Calculations on ordered Cs0.5Rb1.5S (space group #115) with HSE06 yield a me* of 0.36 m0.